Simulation summary

- amorphous Al₂O₃ with 7.2 F/nm², reaction Al* + 3 F* + Al(CH3)3(g) → Al vacancy + AlF2(CH3)(g) + AlF(CH3)2(g) at a top Al atom (originally bonded to 2 O and 2 F), periodic surface cell, 1.11 nm² in area: rev-vdW-DF2//r2SCAN+rVV10 (remark: r2SCAN+rVV10 missed its lab check on which materials etch; one patch of a glass that a learned potential made; the surface is metastable, as it has a lower form) overall reaction energy per atom removed 2.33 eV